Compound & Space group & System & Functional & ε$_{⊥}$ (normal to the (110) plane) [%] \\
\hline
tetragonal ordered SrHf$_{0.5}$Ti$_{0.5}$O$_{3}$ & P4/mmm, No. 123 & (110) plane strained biaxially by +1.5% & DFT (PBEsol) & -0.720 \\
tetragonal K$_{2}$NaScF$_{6}$ & P4/mmm, No. 123 & (110) plane strained biaxially by +1.6% & DFT (PBE) & -0.801 \\